HSE06 gives AgAuInAlS₂Se₂ [#5] (remark: doubtful: the cell and its end members may not have kept one structure) an energy of mixing from Au2InAlS2Se2 and Ag2InAlS2Se2 in the C2 structure of 11.89 meV/atom.